DFT results

When NbCo2 (#227) is calculated with LDA, the formation energy is -0.24 eV per atom. As measured, it has a formation enthalpy of -13.7 kcal/mol (298 K).
We ran vdW-DF-C09 on Pb2TiSiO6 (#123) and found that its formation energy is -2.37 eV per atom.
When zincblende NbN is calculated with PBE, the formation energy is -0.74 eV per atom. In the lab, NbN (phase not stated) shows a formation enthalpy of -237.7 kJ/mol, or -1.232 eV/atom (298 K).
When BiGaO3 (R-3c) is calculated with PBEsol, the formation energy is -1.57 eV per atom.